Simulation summary

Crystal & Space group & System & Functional & Remark & Result \\
\hline
Pb$_4$S$_3$Se & P-1, triclinic & neutral S vacancy defect (VS) (site 2 of 2), 32-atom simulation cell & hybrid DFT (HSE06) & - & calculated largest energy gap near the Fermi level 0.665 eV; calculated energy of the lowest unoccupied state relative to the highest occupied state 0.665 eV \\
Mg2SiO4 & P-3m1 & Ga substituting for Mg (site 1 of 2), 1 in 12 & DFT (PBEsol) & - & total spin magnetic moment of the cell 1 μB; maximum local spin moment 0.365 μB \\
magnesium cadmium telluride MgCdTe$_2$ & R3m, rhombohedral & (11-20) facet, slab thickness = 9.2 Å & DFT (r2SCAN) & - & γ$_{surf}$ 0.32 J/m² \\
Fe2PtPdNi2 & P4/mmm & (101) surface, 7.7 Å film & hybrid DFT (HSE06) & doubtful: it includes the strain energy of another functional's geometry & γ$_{surf}$ 1.79 J/m² \\